Calculated properties

crystal, space group, functional, remark, bulk modulus B [GPa]
MgRh₂NiC, "P4/mmm, no. 123", HISS, -, 225
Au₅AgSi, "P4/mmm, no. 123", GGA-PBEsol, -, 152
Rb3LaCl6, R-3, WC, -, 15
PbMg₄Te₃Se₂, "C2/m, no. 12", PET-OMAD-S (machine-learned potential), -, 50
LaTaN2O, Ima2, MACE-MPA-0 (machine-learned potential), doubtful: the cell is unstable against strain in DFT, 190
WNiIrRh, "I4̄m2, no. 119", GGA-PBEsol, -, 323
TiCuCoAl, "F4̄3m, no. 216", PET-OMat-S (machine-learned potential), -, 155
HfTaZn, "Ima2, no. 46", GGA-PBEsol, -, 153
ordered In₀.₆Ga₀.₂Al₀.₂As, "Cm, no. 8", MACE-MPA-0 (machine-learned potential), -, 58
Mg₂RuGa, "Imm2, no. 44", GGA-PBEsol, -, 87
La₂RhZnC, "P4/mmm, no. 123", PET-MAD-S 1.6 (machine-learned potential), -, 90
Mg₂AuRh, "P4/mmm, no. 123", PET-OMAD-S (machine-learned potential), -, 108
CoWN₂, "P6₃mc, no. 186", GGA-PBEsol, not the ground state, 260
CuAlSn₂O₆, "R3, no. 146", HSE06, -, 182
Ba₄PC, "P2/m, no. 10", MACE-MPA-0 (machine-learned potential), -, 13
TaNb3Mo4, Pmmm, PET-OMat-S (machine-learned potential), -, 214